Computed values

We ran r²SCAN with semicore states on a Zn atom (bonded to 4 O at 1.99 to 2.09 Å) in amorphous In-Ga-Zn oxide (In:Ga:Zn = 4:2:3) (defect-free, quenched sample 2) (remark: such values missed their lab check; a learned potential made the glass) and found that its zinc-67 quadrupolar coupling C_Q is 23.2 MHz.